First-principles data

Task: estimate the r2SCAN result for strontium phosphide (Sr₂P) in I4₁/amd, #141 (remark: doubtful).
Answer: electrical resistivity at 300 K 326.1 μΩ·cm

Q: What does PBEsol give for scandium zinc gallium oxide (ScZn₃GaO₆) in R3m, #160?
A: The volume per atom is 11.4 Å³ per atom.

Task: estimate the r2SCAN result for Ag₂Zn₂AlGaTe₆ in P1, #1 (at 3 gigapascals) (remark: without LO-TO splitting).
Answer: maximum zone-center phonon frequency (no LO-TO splitting) 346 cm⁻¹

Q: What does PBEsol give for InBPAs in Pmm2?
A: The formation energy from the elements is 0.13 eV per atom.

Task: estimate the GW (G0W0 from HSE06) result for Na3In3SeS5 in P31m (at 2 GPa).
Answer: calculated Eg 3.40 eV

Q: What does LDA give for NbTa2Mo5 in I4/mmm?
A: The calculated Eg is 0.00 eV.

Task: estimate the PBEsol result for the Mo-Ru-Cu compound Mo₂RuCu in Cmmm, #65 (remark: without LO-TO splitting).
Answer: maximum zone-center phonon frequency (no LO-TO splitting) 247 cm⁻¹

Q: What does r2SCAN+D3(BJ)-ATM give for Au₂HgSiS₃Se in Cm, #8 (remark: doubtful: it relaxed to a cell whose proportions differ from the given one's by over 8%)?
A: The orientationally averaged effective hole mass (harmonic average) is 0.421 m₀.